Calculated properties

Q: What does RPBE give for O diffusion along the coincidence interface of Cu(001) with TiN(001) (matched at 13:9 surface cells, rotated by 33.7°, TiN strained by 1.5% and 1.5%) (remark: the same calculation in r2SCAN missed its lab check; an idealized interface)?
A: The relative stability of substitutional O (energy above the lowest-energy O state there) is 0.01 eV and the energy of O in the interstitial position above its ground-state configuration there is 0.00 eV.

Q: What does r2SCAN give for O diffusion along the coincidence interface of Al(111) with Ti-terminated TiN(111) (matched at 13:12 surface cells, rotated by 16.1°, TiN strained by -1.7% and -1.7%) (remark: this method missed its lab check; an idealized interface)?
A: The relative stability of substitutional O (energy above the lowest-energy O state there) is 0.38 eV and the energy of O in the interstitial position above its ground-state configuration there is 0.00 eV.

Q: What does PBEsol give for in-plane diffusion of O in the Σ3 (111)/[1-10] symmetric tilt GB of BCC W (remark: the same calculation in r2SCAN missed its lab check)?
A: The relative stability of substitutional O (energy above the lowest-energy O state there) is 1.40 eV and the energy of O in the interstitial position above its ground-state configuration there is 0.00 eV.

Q: What does PBEsol give for O diffusion along the coincidence interface of Cu(111) with Al-terminated α-Al2O3(0001) (matched at 13:4 surface cells, rotated by 13.9°, Al2O3 strained by -4.2% and -4.2%) (remark: the same calculation in r2SCAN missed its lab check; an idealized interface; the cell's two interfaces act on each other across the thin layer)?
A: The relative stability of substitutional O (energy above the lowest-energy O state there) is 0.53 eV and the energy of O in the interstitial position above its ground-state configuration there is 0.00 eV.

Task: estimate the RPBE result for O diffusion along the coincidence interface of Cu(111) with Al-terminated wurtzite AlN(0001) (13:9 coincidence cell, rotation angle 13.9°, AlN strained by -2.2% and -2.2%) (remark: the same calculation in r2SCAN missed its lab check; an idealized interface).
Answer: relative stability of substitutional O (energy above the lowest-energy O state there) 0.57 eV and energy of O in the interstitial position above its ground-state configuration there 0.00 eV

Q: What does PBEsol give for oxygen diffusion along the Σ5 (310)[001] symmetric tilt grain boundary in fcc iridium (remark: the same calculation in r2SCAN missed its lab check)?
A: The relative stability of substitutional O (energy above the lowest-energy O state there) is 0.46 eV and the energy of O in the interstitial position above its ground-state configuration there is 0.00 eV.

Q: What does RPBE give for O diffusion along the (20-21)[1-210] symmetric tilt grain boundary in hcp Ru (remark: the same calculation in r2SCAN missed its lab check)?
A: The relative stability of substitutional O (energy above the lowest-energy O state there) is 0.06 eV and the energy of O in the interstitial position above its ground-state configuration there is 0.00 eV.